With r²SCAN, we obtain for ordered MgSe0.75S0.25 (P-43m, #215) a G_VRH of 18.66 GPa, a Hill-averaged Young's modulus of 50.10 GPa, a mixing energy relative to MgSe and MgS in the F-43m structure of 5.426 meV per atom, a Hill-averaged Poisson ratio of 0.342, a longitudinal sound velocity v_l (polycrystalline) of 5.082 km/s and a transverse acoustic velocity v_T in polycrystalline form of 2.489 km/s.

Calculations on Ru3Rh5 (Pmm2) with MACE-MPA-0 (machine-learned potential) yield a G_VRH of 151.9 GPa, a Hill-averaged Young's modulus of 390.0 GPa, a Hill-averaged Poisson ratio of 0.284, a longitudinal sound velocity v_l (polycrystalline) of 6.428 km/s, a transverse acoustic velocity v_T in polycrystalline form of 3.532 km/s and an elastic-constant Debye temperature T_D of 487.1 K.

Calculations on Co3Cu3Ni2 (P2/m, #10) with SevenNet-l3i5 (machine-learned potential) yield a G_VRH of 72.86 GPa, a Hill-averaged Young's modulus of 194.1 GPa, a highest phonon frequency at q = 0 for the cell used in the calculation of 285.1 cm⁻¹, a mixing energy relative to Co3Ni5 and Co3Cu5 in the P2/m structure of 6.800 meV per atom, a Hill-averaged Poisson ratio of 0.332 and a longitudinal sound velocity v_l (polycrystalline) of 5.663 km/s.

With HSE, we obtain for CsRbH2Br2Cl2 (C2, #5) a G_VRH of 4.44 GPa, a Hill-averaged Young's modulus of 11.48 GPa, a mixing energy relative to CsRbH2Cl4 and CsRbH2Br4 in the I422 structure of -10.20 meV per atom, a Hill-averaged Poisson ratio of 0.291, a longitudinal sound velocity v_l (polycrystalline) of 2.281 km/s and a transverse acoustic velocity v_T in polycrystalline form of 1.238 km/s.

Calculations on ZrS2 (Fd-3m) with PET-OMAD-S (machine-learned potential) yield a G_VRH of 27.79 GPa, a Hill-averaged Young's modulus of 68.58 GPa, a stiffness matrix element C11 of 69.49 GPa, a stiffness matrix element C12 of 29.71 GPa, a stiffness matrix element C44 of 34.77 GPa and a Hill-averaged Poisson ratio of 0.234.

Calculations on Li2AgAsSe2S2 (Fmm2, #42) with PET-MAD-S 1.6 (machine-learned potential) yield a G_VRH of 13.67 GPa, a Hill-averaged Young's modulus of 36.41 GPa, a highest phonon frequency at q = 0 for the cell used in the calculation of 421.9 cm⁻¹, a mixing energy relative to Li2AgAsS4 and Li2AgAsSe4 in the I-42m structure of 3.400 meV per atom, a Hill-averaged Poisson ratio of 0.332 and a longitudinal sound velocity v_l (polycrystalline) of 3.742 km/s.

Calculations on Pb2CdSe2Te (Immm, #71) with MACE-MPA-0 (machine-learned potential) yield a G_VRH of 13.79 GPa, a Hill-averaged Young's modulus of 37.40 GPa, a Hill-averaged Poisson ratio of 0.356, a longitudinal sound velocity v_l (polycrystalline) of 2.852 km/s, a transverse acoustic velocity v_T in polycrystalline form of 1.349 km/s and an elastic-constant Debye temperature T_D of 146.0 K.

Calculations on LaAl2C2 (P-3m1, #164) with MACE-MPA-0 (machine-learned potential) yield a G_VRH of 84.57 GPa, a Hill-averaged Young's modulus of 210.4 GPa, a stiffness matrix element C11 of 246.8 GPa, a stiffness matrix element C12 of 64.47 GPa, a stiffness matrix element C13 of 93.54 GPa and a stiffness matrix element C33 of 236.7 GPa.